Relaxed structures from a DFT study of the reaction RuCl2(CO)3* → RuCl(CO)3* + Cl* on Al-terminated RuAl(100) precovered with 22.3 Ru per nm²

They can include metastable forms and reference structures, such as a clean host or a free molecule. Learned potentials proposed many of the starting structures, and made any amorphous part.

A slab (Al48Ru60, net moment 2.9 μB), relaxed in rev-vdW-DF2 with the first 48 atoms held:
108
Lattice="10.7907 0 0 -4.1503 9.9606 0 0 0 30" pbc="T T F"
Al 0 0 6
Al 4.15 0.83 6
Al 8.3 1.66 6
Al 1.66 2.49 6
Al 5.81 3.32 6
Al -0.83 4.15 6
Al 3.32 4.98 6
Al 7.471 5.81 6
Al 0.83 6.64 6
Al 4.98 7.471 6
Al -1.66 8.3 6
Al 2.49 9.131 6
Ru 2.075 0.415 7.496
Ru 6.225 1.245 7.496
Ru -0.415 2.075 7.496
Ru 3.735 2.905 7.496
Ru 7.886 3.735 7.496
Ru 1.245 4.565 7.496
Ru 5.395 5.395 7.496
Ru -1.245 6.225 7.496
Ru 2.905 7.056 7.496
Ru 7.055 7.886 7.496
Ru 0.415 8.716 7.496
Ru 4.565 9.546 7.496
Al 0 0 8.993
Al 4.15 0.83 8.993
Al 8.3 1.66 8.993
Al 1.66 2.49 8.993
Al 5.81 3.32 8.993
Al -0.83 4.15 8.993
Al 3.32 4.98 8.993
Al 7.471 5.81 8.993
Al 0.83 6.64 8.993
Al 4.98 7.471 8.993
Al -1.66 8.3 8.993
Al 2.49 9.131 8.993
Ru 2.075 0.415 10.489
Ru 6.225 1.245 10.489
Ru -0.415 2.075 10.489
Ru 3.735 2.905 10.489
Ru 7.886 3.735 10.489
Ru 1.245 4.565 10.489
Ru 5.395 5.395 10.489
Ru -1.245 6.225 10.489
Ru 2.905 7.056 10.489
Ru 7.055 7.886 10.489
Ru 0.415 8.716 10.489
Ru 4.565 9.546 10.489
Al 5.793 3.332 11.941
Al 4.128 0.837 11.964
Al 8.344 1.631 11.95
Al 1.661 2.497 11.985
Al -0.8 4.146 11.966
Al 3.302 4.992 11.975
Al 7.455 5.829 11.964
Al 0.828 6.642 11.97
Al 4.974 7.467 11.985
Al -1.689 8.319 11.99
Al 2.505 9.105 11.966
Al -4.13 9.947 11.992
Ru 6.261 1.238 13.394
Ru 7.906 3.705 13.394
Ru -0.373 2.05 13.509
Ru 3.721 2.938 13.487
Ru 1.238 4.596 13.529
Ru 5.36 5.396 13.486
Ru -1.261 6.239 13.466
Ru 2.874 7.05 13.529
Ru 0.397 8.725 13.466
Ru 4.604 9.516 13.51
Ru 2.076 0.437 13.56
Ru 7.035 7.877 13.561
Al 4.233 0.879 14.79
Al 8.343 1.632 14.832
Al 5.862 3.286 14.762
Al -0.865 4.13 14.831
Al 7.457 5.714 14.789
Al 2.494 9.171 14.832
Al 0.722 6.712 14.914
Al -1.657 8.299 14.941
Al 1.679 2.581 14.962
Al 3.289 5.001 14.969
Al 4.903 7.418 14.962
Al -4.109 9.933 15.003
Ru 6.323 1.282 16.451
Ru 4.05 2.824 16.543
Ru 7.891 3.631 16.452
Ru 5.593 5.136 16.544
Ru -1.47 6.014 16.535
Ru 0.523 9.004 16.538
Ru 2.398 0.632 16.576
Ru -0.446 2.16 16.588
Ru 0.941 4.755 16.607
Ru 2.612 7.263 16.608
Ru 6.98 7.503 16.574
Ru 4.474 9.544 16.589
Ru 3.29 5.002 17.534
Ru -1.731 8.347 17.552
Ru -3.98 9.846 17.569
Ru 1.816 2.738 17.718
Ru 4.812 7.232 17.715
Ru 0.472 6.876 17.924
Ru 8.28 1.674 18.041
Ru -1.059 4.104 18.121
Ru 2.446 9.363 18.122
Ru 4.496 0.984 18.213
Ru 6.029 3.175 18.152
Ru 7.464 5.431 18.214
